{"formula": "Sm₃Ge₂Si₂", "sg": "Immm", "xc": "r²SCAN, from the optical spectrum", "plasma energy of the free electrons [eV]": 3.17}
{"formula": "MgZr₄N₅", "sg": "R3̄m", "xc": "r²SCAN, from the optical spectrum", "plasma energy of the free electrons [eV]": 5.31}
{"formula": "Ta₃AlC₂ MAX phase", "xc": "r²SCAN, from the optical spectrum", "plasma energy of the free electrons [eV]": 1.79}
{"formula": "L21 Fe₂CrAl", "xc": "r²SCAN, from the optical spectrum", "plasma energy of the free electrons [eV]": 3.48}